Calculated properties

Compound  Space group  System  Theory  Remark  Result
ZnAlAsS (11-20)  R3m, No. 160  7.8 Å film  HSE06  -  ionisation energy 6.20 eV
CuBSSe (010)  Cc, No. 9  10.8 Å film  HISS  -  ionisation energy 6.31 eV
MgNbCo2 (110)  P4/mmm, No. 123  8.6 Å film  SevenNet-l3i5 (machine-learned potential)  -  specific surface energy 1.31 J/m²
Nb2Rh3Ni3  Pmmm, No. 47  neutral Ni-on-Rh antisite defect (site 1 of 3), 32-atom cell  r²SCAN+rVV10  -  density of states N(E) averaged over approximately EF ± 0.4 eV 0.532 states/eV per atom
Ca2Pt7GaSi3  I-4m2, No. 119  neutral vacancy on the Si sublattice (5-fold site), 26-atom cell, from the pure elements  HSE06  doubtful: it includes the strain energy of another functional's geometry  energy of formation 3.30 eV
Mg4CdBeS3Te3  Cm, No. 8  -  AK13  -  median optical transition energy 6.986 eV
K5AgO2Cl2  Cmmm  neutral K vacancy (13-fold site), 30-atom cell, from the pure elements  LDA  doubtful: it includes the strain energy of another functional's geometry  energy of formation 2.94 eV
NiCu5In2  P4/mmm  neutral O interstitial, 32-atom cell  HSEsol  -  density of states N(E) averaged over approximately EF ± 0.4 eV 0.260 states/eV per atom
MgCdSSe (100)  Pmn21, No. 31  10.4 Å film  sX-LDA  doubtful: it includes the strain energy of another functional's geometry  specific surface energy 0.50 J/m²
YVGe  P4/nmm, No. 129  -  HSE06  doubtful: it includes the strain energy of another functional's geometry  E_form -0.69 eV/atom
Sc3Hf3MnSe2  P-62m  -  HSEsol  -  density of states N(E) averaged over approximately EF ± 0.4 eV 0.740 states/eV per atom
HfZr5P6  C2/m  Ta substituting for Zr (site 3 of 3), 1 in 15  r²SCAN+SOC  -  density of states N(E) averaged over approximately EF ± 0.4 eV 0.496 states/eV per atom
MnPd3Al4  P4/mmm  -  MACE-MPA-0 (machine-learned potential)  -  K0 125 GPa
La5Pt2  C2/c, No. 15  -  r²SCAN  -  E_form -0.81 eV/atom
Rb2NaMnH6 (11-20)  P-3m1, No. 164  5.9 Å film  HSE06  -  geometric slab thickness excluding atomic radii 4.794 Å; closest atom–atom distance 1.654 Å
Y5Co2Cu  Fmmm, No. 69  neutral vacancy on the Cu sublattice, 32-atom cell  r²SCAN  -  avg. 1NN radial relaxation around the defect (+ outward, − inward) 0.044 Å; greatest distance moved by any host atom 0.162 Å
IrGe4  P3121, No. 152  Y dopant on an Ir site, 1 in 6  rMS-RPBEl  doubtful: it includes the strain energy of another functional's geometry  ΔE_sub 1.77 eV
Ra2LuMoO6 (110)  Fm-3m, No. 225  5.9 Å film  HISS  -  density of states N(E) averaged over approximately EF ± 0.2 eV 0.505 states/eV per atom
CoCu2Al4 (100)  C2/m, No. 12  12.5 Å film  r²SCAN  -  specific surface energy 1.15 J/m²
W3Si4 (100)  I4/mmm, No. 139  6.3 Å film  BLYP  doubtful: it includes the strain energy of another functional's geometry  specific surface energy 2.12 J/m²
In2GaAl3As6  P1, No. 1  Si dopant on a Ga site, 1 in 4  LDA  doubtful: it includes the strain energy of another functional's geometry  ΔE_sub 1.22 eV
Cd3Zn2Se2Te3 (100)  Imm2, No. 44  8.7 Å film  HSE12s  -  ionisation energy 5.81 eV
Rh2CoAl3  P4/mmm  neutral Al vacancy (14-fold site), 24-atom cell  OFR2  -  density of states N(E) averaged over approximately EF ± 0.4 eV 0.291 states/eV per atom; total magnetic moment per cell 0.011 μB; largest local magnetic moment (spin contribution) 0.004 μB
CsIBr2  R-3m  (11-20) surface, 6.4 Å film  rev-vdW-DF2  doubtful: it includes the strain energy of another functional's geometry  specific surface energy 0.14 J/m²